{"compound": "scheelite-type WCaO₄", "system": "(001)-plane biaxial strain: +0.75%", "method": "GGA-PBEsol", "strain-induced change in total energy [meV/atom]": 0.773, "mean biaxial stress (tension positive) [GPa]": 1.266}
{"compound": "trigonal YCa₂S₃", "space_group": "P3̄m1", "system": "+3% [0001] uniaxial strain", "method": "PET-OMat-S (machine-learned potential)", "strain-induced change in total energy [meV/atom]": 5.577, "axial stress under uniaxial loading (tensile positive) [GPa]": 2.648}
{"compound": "Ag3SO4F", "space_group": "P-43m", "system": "-1% uniaxial strain along [110]", "method": "SevenNet-l3i5 (machine-learned potential)", "strain-induced change in total energy [meV/atom]": 0.071, "axial stress under uniaxial loading (tensile positive) [GPa]": -0.159}
{"compound": "orthorhombic ThTeF₂", "space_group": "Pmmn", "system": "-1.6% [001] uniaxial strain", "method": "Hartree-Fock", "strain-induced change in total energy [meV/atom]": 1.707, "axial stress under uniaxial loading (tensile positive) [GPa]": -1.651}
{"compound": "CdI2-type GeI₂", "system": "+1.5% (0001) biaxial strain, out-of-plane dimension fixed", "method": "DFT-LDA", "strain-induced change in total energy [meV/atom]": 2.484, "mean biaxial stress (tension positive) [GPa]": 0.847}
{"compound": "rhombohedral ZnCs₄P₂", "space_group": "R3̄m", "system": "(0001)-plane biaxial strain: -0.8%", "method": "SevenNet-l3i5+D3(BJ) (machine-learned potential)", "strain-induced change in total energy [meV/atom]": 0.427, "mean biaxial stress (tension positive) [GPa]": -0.201}
{"compound": "rhombohedral BSe", "space_group": "R3̄m", "system": "+2% (0001) biaxial strain, out-of-plane dimension fixed", "method": "r2SCAN+D3(BJ)", "strain-induced change in total energy [meV/atom]": 11.03, "mean biaxial stress (tension positive) [GPa]": 5.297}
{"compound": "monoclinic AuCsSe₃", "space_group": "C2/c", "system": "[001], [010] shear strain component = +2.4%", "method": "r²SCAN", "strain-induced change in total energy [meV/atom]": 0.223, "τ [GPa]": 0.090}